Calculated properties

Ba$_2$K$_2$O$_3$ (C2/m) by r2SCAN => magnetization M 0.0 Bohr magnetons per atom
La$_{12}$Ni$_6$Zn (Im$\bar{3}$) by r2SCAN => magnetization M 0.0 Bohr magnetons per atom
Ni$_6$SbSn$_2$ (I4mm) by r2SCAN+rVV10 => magnetization M 0.0 Bohr magnetons per atom
GaO$_6$TaTi (P4$_2$nm) by HSE06 => magnetization M 0.0 Bohr magnetons per atom
Li$_7$NbO$_6$ (P1) by HSEsol => magnetization M 0.0 Bohr magnetons per atom
Ca$_2$RhZn$_6$ (R$\bar{3}$m) by r2SCAN => magnetization M 0.0 Bohr magnetons per atom
pyrite-type P$_2$Si by r2SCAN => magnetization M 0.0 Bohr magnetons per atom
Ga$_2$Mn$_6$Sn$_4$Tm (P6/mmm) by r2SCAN (remark: 4f moments left out) => magnetization M 0.0 Bohr magnetons per atom